DFT results

Calculations on the recoil ejection of AlH from the surface of surface obtained by adding 14.5 H atoms per nm² to bare Al(111) (E$_{recoil}$ = 4.146 eV applied to AlH as a whole along the outward surface normal, 3 Al-H surface bonds, Al 1.58 Å below the topmost atom, 0.83 nm² cell, 0 K, single trajectory, desorbing fragment = kicked atoms and any ligands dragged along, minus those lost) with r²SCAN molecular dynamics yield a kinetic energy of the leaving fragment in the normal direction, t = 9.99 fs of 3.38 eV, a kinetic energy of the leaving fragment in the normal direction, t = 22.38 fs of 2.12 eV, a kinetic energy of the leaving fragment in the normal direction, t = 36.94 fs of 1.38 eV, a kinetic energy of the leaving fragment in the normal direction, t = 52.04 fs of 1.51 eV, a kinetic energy of the leaving fragment in the normal direction, t = 69.55 fs of 0.84 eV and a kinetic energy of the leaving fragment in the normal direction, t = 92.38 fs of 0.59 eV.

With r²SCAN molecular dynamics, we obtain for the recoil ejection of HfF from the surface of reconstructed clean monoclinic HfO$_2$(001) in which each replaced O then gave way to 2 F, at 0.9 per nm² (one trajectory at a recoil energy of 18.98 eV, collective outward-normal kick to HfF including bridging ligands, 5 Hf-O and 1 F-Hf surface bonds, Hf 1.20 Å below the highest atom, 1.06 nm² cell, 0 K, departing species defined as the kicked atoms and any ligands hanging on them, excluding any that split off) a kinetic energy of the leaving fragment in the normal direction, t = 13.65 fs of 16.69 eV, a kinetic energy of the leaving fragment in the normal direction, t = 24.95 fs of 13.96 eV, a kinetic energy of the leaving fragment in the normal direction, t = 39.68 fs of 11.11 eV, a kinetic energy of the leaving fragment in the normal direction, t = 55.91 fs of 9.21 eV, a kinetic energy of the leaving fragment in the normal direction, t = 73.56 fs of 6.91 eV and a kinetic energy of the leaving fragment in the normal direction, t = 95.94 fs of 4.54 eV.

Calculations on the recoil ejection of SiHCl2 from the surface of HCl-treated Si(110) (starting termination of one H per top Si, uptake of 2.4 HCl per nm²) (kick along the outward normal to the group SiHCl2 as a whole, which has 1 Si-Si bond to the surface and whose Si lies 1.19 Å below the highest atom, 1.25 nm² cell at 0 K, one trajectory after a recoil of 6.352 eV, the departing fragment being the kicked atoms with any ligands that hung on them, less any that have broken away) with r²SCAN molecular dynamics yield a kinetic energy of the leaving fragment in the normal direction, t = 16.19 fs of 5.60 eV, a kinetic energy of the leaving fragment in the normal direction, t = 31.59 fs of 4.58 eV, a kinetic energy of the leaving fragment in the normal direction, t = 49.19 fs of 3.54 eV, a kinetic energy of the leaving fragment in the normal direction, t = 68.99 fs of 2.71 eV, a kinetic energy of the leaving fragment in the normal direction, t = 93.19 fs of 2.36 eV and a kinetic energy of the leaving fragment in the normal direction, t = 117.39 fs of 1.91 eV.

Calculations on the recoil ejection of MoN from the surface of surface obtained by adding 7.2 N atoms per nm² to bare Mo(110) (16.71 eV outward recoil normal to the surface applied to all of MoN including shared ligands, one trajectory, 10 Mo-Mo, 1 Mo-N, 2 N-Mo bonds to the surface, Mo 1.01 Å below the highest atom, A = 0.84 nm², T = 0 K, fragment tracked as kicked atoms plus retained ligands, lost pieces excluded) with r²SCAN molecular dynamics yield a kinetic energy of the leaving fragment in the normal direction, t = 92.17 fs of 4.99 eV, a kinetic energy of the leaving fragment in the normal direction, t = 111.72 fs of 2.96 eV, a kinetic energy of the leaving fragment in the normal direction, t = 132.5 fs of 4.18 eV and a kinetic energy of the leaving fragment in the normal direction, t = 151.83 fs of 2.37 eV.

Calculations on the recoil ejection of Cu from the surface of initially bare Cu(110), then modified (added Cl: 11.2 per nm²) (kick along the outward normal to the Cu atom, which has 3 Cu-Cu and 3 Cu-Cl bonds to the surface and lies 0.84 Å below the highest atom, 0.72 nm² cell at 0 K, one trajectory after a recoil of 4.862 eV, the departing fragment being the kicked atoms with any ligands that hung on them, less any that have broken away) with r²SCAN molecular dynamics yield a kinetic energy of the leaving fragment in the normal direction, t = 155.77 fs of 0.91 eV, a kinetic energy of the leaving fragment in the normal direction, t = 200.43 fs of 0.07 eV and a kinetic energy of the leaving fragment in the normal direction, t = 262.94 fs of 0.25 eV.

Calculations on the recoil ejection of GaCl from the surface of a-InGaZnO$_4$ dosed with 7.7 HCl per nm², starting from the bare surface (kick along the outward normal to the group GaCl as a whole with ligands that it shared with its neighbours, which has 3 Ga-O, 1 Ga-Cl and 1 Cl-Zn bonds to the surface and whose Ga lies 4.11 Å below the highest atom, 1.16 nm² cell at 0 K, one trajectory after a recoil of 12.54 eV, the departing fragment being the kicked atoms with any ligands that hung on them, less any that have broken away) with r²SCAN molecular dynamics (remark: may be off, as the trajectory didn't conserve energy well; a learned potential made the glass) yield a kinetic energy of the leaving fragment in the normal direction, t = 380.26 fs of 0.24 eV and a kinetic energy of the leaving fragment in the normal direction, t = 441.58 fs of 0.45 eV.